transition state of the gas-phase ligand exchange Mo(CH2CHCH2)Cp(CO)2 + AlH(CH3)2 → MoHCp(CO)2 + Al(CH2CHCH2)(CH3)2, step 1 of 2 along the singlet reaction coordinate by ωB97X-D3(BJ) -> Mo-C internuclear distance for the bond broken in going from reactants to products 2.37 angstrom, Mayer bond index of the Mo-C bond that the reaction cleaves 1.37, Al-H internuclear distance for the bond broken in going from reactants to products 1.61 angstrom, Mayer bond index of the Al-H bond that the reaction cleaves 0.65, d(Mo–H) for the bond formed by the reaction 2.33 angstrom, MBO(Mo–H) for the bond formed during the reaction 0.24